Simulation summary

According to PBEsol, CsAgO2 (Pmmm) has a transverse wave speed c_T in a polycrystalline solid of 1.914 km s⁻¹ and a Debye temperature (elastic) of 238.5 K.

At the PBEsol level, In2CdSe2Te2 (C2, no. 5) shows a transverse wave speed c_T in a polycrystalline solid of 1.594 km s⁻¹ and a Debye temperature (elastic) of 167.5 K.

According to PET-OMat-S (machine-learned potential), SnHgAgCuSe2Te2 (C2, no. 5) has a transverse wave speed c_T in a polycrystalline solid of 1.541 km s⁻¹ and a Debye temperature (elastic) of 165.8 K.

At the PET-OMAD-S (machine-learned potential) level, Zr3PdPt2Zn3In3 (Imm2) shows a transverse wave speed c_T in a polycrystalline solid of 1.622 km s⁻¹ and a Debye temperature (elastic) of 210.5 K.

At the PBEsol level, InB4N5 (Imm2, no. 44) shows a transverse wave speed c_T in a polycrystalline solid of 6.461 km s⁻¹ and a Debye temperature (elastic) of 1096 K.

According to HSE06, La2MgSr (Pmm2, no. 25) has a transverse wave speed c_T in a polycrystalline solid of 1.534 km s⁻¹ and a Debye temperature (elastic) of 151.2 K.

According to PET-OMat-S (machine-learned potential), MgZnCuInS4 (I-4) has a transverse wave speed c_T in a polycrystalline solid of 2.600 km s⁻¹ and a Debye temperature (elastic) of 311.2 K.

At the PBEsol level, ScGe2TaO6 (Amm2, no. 38) shows a transverse wave speed c_T in a polycrystalline solid of 2.465 km s⁻¹ and a Debye temperature (elastic) of 349.2 K.